First-principles data

* rhombohedral Al8Y3Ca in R3m, #160: MACE-MPA-0 (machine-learned potential) elastic constant C44 51.46 GPa, Poisson's ratio (Hill average) 0.209, longitudinal speed of sound in a polycrystal 6.206 km/s, transverse speed of sound in a polycrystal 3.763 km/s, elastic Debye temperature 452.3 K
* rhombohedral Ti2Sc3N4 in R-3m, #166: PET-OMAD-S (machine-learned potential) elastic constant C44 47.37 GPa, Poisson's ratio (Hill average) 0.283, longitudinal speed of sound in a polycrystal 7.822 km/s, transverse speed of sound in a polycrystal 4.300 km/s, elastic Debye temperature 632.2 K